When V substituting for Ti (site 4 of 4) in HfTi7N8 (space group C2/m) (1 in 21) is calculated with DFT (PBEsol), the substitution energy is 1.53 eV.
When CsBr3(010) (space group Pnma) (9.8 Å film) is calculated with HISS+SOC, the calculated band gap is 3.63 eV.
We ran DFT (PBEsol) on a neutral P interstitial in Sr2Pt6BP (space group R-3m) (30-atom cell) and found that its density of states within about 0.4 eV of the Fermi level is 0.368 states/eV per atom.
When a 2D sheet of Hf2Sn3Se10 (space group C2/m) (1 layer) is calculated with r²SCAN+D3(BJ), the cleavage energy is 0.30 J/m2.
When Be2HgZnS4 (space group Cm) is calculated with r2SCAN meta-GGA, the calculated band gap is 2.17 eV.
We ran rev-vdW-DF2 on the (001) surface of TiAu2Zn2 (space group Cmcm) (8.6 Å film) and found that its calculated band gap is 0.00 eV.
When TaRh4Al5(110) (space group P4/mmm) (8.3 Å film) is calculated with SG4, the density of states within about 0.2 eV of the Fermi level is 0.488 states/eV per atom.
We ran r2SCAN meta-GGA on a (001)-oriented film of YCoAl2 (about 14 Å thick, with Si for the outermost Al) and found that its work function is 4.37 eV.
When a (010) film of Co5Pt6Cu (about 11 Å thick ({110} on the underlying tetragonal axes)) is calculated with optB88-vdW, the density of states within about 0.2 eV of the Fermi level is 1.214 states/eV per atom, the spin polarisation near the Fermi level is -63.74 % and the largest spin moment on one atom is 1.979 μB.
We ran PET-MAD-S 1.6 (machine-learned potential) on MgYAu2Zn2 (space group P-3m1) and found that its elastic constant C44 is 27.88 GPa, its Poisson's ratio (Hill average) is 0.323, its longitudinal speed of sound in a polycrystal is 3.736 km/s, its transverse speed of sound in a polycrystal is 1.911 km/s and its elastic Debye temperature is 239.4 K.
When In5NP3As (space group Cm) is calculated with r²SCAN+D3(BJ), the formation energy is -0.24 eV/atom.
When v_Ga^{0} (site 2 of 3) in ZrCu6Ga6 (space group C2/m) (26-atom cell, from the pure elements) is calculated with r2SCAN meta-GGA, the formation energy is 1.42 eV.